r2SCAN run on InGaZnO₄ (amorphous, quench rate = 270 K/ps), O atom (bonded to 2 In and 1 Ga; 3.28 Å from the defect) at an O vacancy holding one H (charge -1; as H on metal; the missing O was bonded to 1 In, 1 Ga and 1 Zn; nearest metals Zn at 1.6 Å, In at 2.0 Å, Ga at 2.5 Å, Zn at 3.1 Å and Zn at 3.5 Å) (remark: such values missed their lab check; a learned potential made the glass; it may ionize in a larger cell; metals trap two of the electrons, and in HSE06 such forms are almost never as stable as charge +1; includes a lasting rearrangement of the glass) finished: quadrupole coupling C_Q of ¹⁷O = 4.26 MHz, field-gradient asymmetry η = 0.25